Simulation summary

| crystal | space group | case | method | surface energy [J/m2] |
|---|---|---|---|---|
| TaCoSr₂O₆(110) slab | Fm3̄m, No. 225 | top layer a half layer of O, then Sr₂CoTaO₂ | r²SCAN+U | 1.80 |
| WY₂Ba₃O₉(101̄0) slab | P3̄m1, No. 164 | top layer a half layer of O, then BaY | r2SCAN | 1.27 |